Simulation summary

According to r2SCAN molecular dynamics, the recoil ejection of Se from the surface of monolayer of WSe2 (kick 25° from the outward normal at a random open azimuth to the Se atom, which has 3 Se-W bonds to the surface and is outermost, 1.51 nm² cell at 0 K, one trajectory after a recoil of 6.472 eV) has a kinetic energy of Se along the surface normal at t = 14.73 fs of 4.12 eV, a kinetic energy of Se along the surface normal at t = 34.99 fs of 2.15 eV, a kinetic energy of Se along the surface normal at t = 59.7 fs of 0.94 eV, a kinetic energy of Se along the surface normal at t = 100.56 fs of 0.57 eV, a kinetic energy of Se along the surface normal at t = 142.56 fs of 0.48 eV and a kinetic energy of Se along the surface normal at t = 190.56 fs of 0.42 eV.